Computed values

compound, symmetry, method, result
tetragonal CoNi2PdN, P4/mmm, DFT-r2SCAN, free-carrier plasma frequency 3.63 eV; square root of the mean-square Fermi velocity 2.60 ×10⁵ m/s; λ × ρ_0 11.5 ×10⁻¹⁶ Ω m²; lowest Drude plasma frequency 3.53 eV; ħω_p (max) 3.68 eV; best-axis ρλ 11.3 ×10⁻¹⁶ Ω m²
monoclinic CH4LaNaO7P2, P2_1/c, r²SCAN+rVV10 shifted to the HSE06 gap, direct optical absorption onset E_onset at 1 μm⁻¹ 7.21 eV; calculated absorption onset energy minus bandgap 0.15 eV; direct optical absorption onset E_onset at 10 μm⁻¹ 7.41 eV; direct absorption coefficient at 589 nm 0.00 per μm; ideal PCE at 0.5 μm absorber thickness (direct transitions only) 0.0 %